Calculated properties

Calculations on SrCaAg2F8 (space group I422) with r²SCAN yield a density of 4.707 g/cm³, a mean distance to the nearest neighbour of 2.155 Å, a lattice constant a of 5.651 Å, a lattice constant c of 10.95 Å, a mean distance from Ca to its 8 nearest neighbours of 2.369 Å and a mean distance from Sr to its 8 nearest neighbours of 2.481 Å.
Calculations on MgYPt2 (space group P4/mmm) with PET-MAD-S 1.6 (machine-learned potential) (remark: doubtful: it relaxed to a cell whose proportions differ from the given one's by over 8%) yield an energy of formation of -1.09 eV/atom.